DFT results

We ran PET-MAD-S 1.6 (machine-learned potential) on AgAsBe (P6_3/mmc) and found that its formation energy is 0.09 eV per atom.
We ran SG4 on BaCaS2Se2Sr2 (P2/m) (remark: doubtful) and found that its electron effective mass is 0.40 electron masses.
When MoCo3Si4 (R3) is calculated with DFT-PBEsol, the elastic constant C33 is 354.9 GPa, the elastic constant C44 is 88.60 GPa, the Poisson's ratio (Hill average) is 0.303, the longitudinal speed of sound in a polycrystal is 7.052 km/s, the transverse speed of sound in a polycrystal is 3.746 km/s and the elastic Debye temperature is 548.9 K.
When HgSe2Te2Zn3 (P3m1) is calculated with DFT-HSE06, the computed smallest direct gap is 0.542 eV.
When CaF2 (Fm-3m) (+2% uniaxial strain along [110], other dimensions held) is calculated with DFT-PBEsol, the static dielectric constant is 8.6. As measured, unstrained CaF2 (Fm-3m) has a static permittivity of 6.85 (audio frequency).
We ran DFT-r2SCAN on FrHgNaS2 (I-4m2) (remark: doubtful) and found that its static dielectric constant is 14.5.
When BLiO4Ti (I-4) is calculated with PET-OMat-S (machine-learned potential), the shear modulus (Hill average) is 41.62 GPa, the Young's modulus (Hill average) is 102.8 GPa, the elastic constant C11 is 111.4 GPa, the elastic constant C12 is 30.16 GPa, the elastic constant C13 is 46.32 GPa and the elastic constant C33 is 113.4 GPa.
When SSe7Sn2W2 (P3m1) is calculated with r2SCAN+rVV10, the volume is 22.7 Å³ per atom.